Calculated properties

With rev-vdW-DF2, we obtain for the reaction Ti(CH2)* → Ti* + CH2* on Si/Ti-terminated Ti5Si3(0001) (remark: the saddle has no imaginary mode on a rigid slab; the program warned about an electronic state) a TS Ti···C distance (bond cleavage) of 2.86 Å and a ZPE difference between transition state and initial state of 0.00 eV.